Simulation summary

r²SCAN+rVV10 predicts that NaCl-type InTe(110) on a t-ZrO2(100) substrate has a closest atomic contact across the interface of 2.30 angstrom and an interface dipole of 1.35 eV.

r²SCAN+rVV10 gives cubic Xe(100) on a rhombohedral SrCN2(01-12) substrate a work of separation (WoS) of 0.158 J/m², a closest atomic contact across the interface of 3.57 angstrom and an interface dipole of -0.120 eV.

r²SCAN gives Ti8Pt5Be11 [Pmm2] a volume of 13 Å³/atom.

r²SCAN+rVV10 with HSE06 band edges predicts that tetragonal ZnF2(100) on orthorhombic Ag2SiO3(011) has a valence band step from Ag2SiO3 to ZnF2 of -2.85 eV and a conduction band step from Ag2SiO3 to ZnF2 of 1.28 eV.

r²SCAN+rVV10 predicts that a SnSe2/SnS2 heterobilayer has an E_bind of 12.2 meV/Å^2, an interface spacing of 3.47 angstrom and an interface dipole of -0.000397 eV.

HSE06+SOC gives the Ge/GaAsSb (Sb fraction 0.25) interface (substrate: In0.25Ga0.75As(110)) a valence band step from GaAs0.75Sb0.25 to Ge of 0.380 eV, a calculated band gap of Ge of 0.340 eV and a calculated band gap of GaAs0.75Sb0.25 of 0.862 eV.

r²SCAN+rVV10 with HSE06 band edges predicts that the NbN(100)/monolayer PtSe2 contact (remark: this method failed a lab check: a barrier's change between two contacts, against spectra) has an Ec − EF at the interface of 0.629 eV and an EF − Ev at the interface of 1.11 eV.

r²SCAN+rVV10 gives orthorhombic Al2TiO5(010) on a cubic GaAs(110) substrate a work of separation (WoS) of 0.252 J/m², a closest atomic contact across the interface of 1.96 angstrom and an interface dipole of 0.332 eV.

r²SCAN+rVV10 with HSE06 band edges gives cubic KBr(100) on orthorhombic K2S3(010) a valence band step from K2S3 to KBr of -2.32 eV and a conduction band step from K2S3 to KBr of 0.824 eV.

r²SCAN+rVV10 with HSE06 band edges predicts that a HfNBr/BiOI heterobilayer (remark: this method failed a lab check: barrier for holes) has a valence band step from HfNBr to BiOI of 0.0622 eV.

r²SCAN gives CoSi2 on InAs(110) an interfacial energy of 1.41 J/m².

r²SCAN+rVV10 gives P42/nmc ZrO2(001) on Pnna GeAsSe(001) a work of separation (WoS) of 0.472 J/m², a closest atomic contact across the interface of 3.00 angstrom and an interface dipole of 0.840 eV.